DFT results

compound, system, theory, remark, log10 of the uptake rate ratio of Cu(111) to HfO₂ at 150 °C, log10 of the uptake rate ratio of Cu(111) to HfO₂ at 250 °C, log10 of the uptake rate ratio of Cu(111) to HfO₂ at 350 °C
bare Cu(111) versus amorphous HfO2 with 6.7 OH per nm², "initial uptake of (cyclopentadienyl)tris(dimethylamido)hafnium after the inhibitor diethyl sulfide (100 Pa; a full layer wherever it stays), precursor at 10 Pa", transition-state theory on r2SCAN+rVV10 (no better than guessing on published processes), "this method missed its lab check on sticking probabilities; first steps on ideal surfaces, not a film's selectivity; one patch of a glass that a learned potential made; this approach missed its lab check on selectivity; uptake on Cu(111) is rough", 0.0, -12.5, -0.8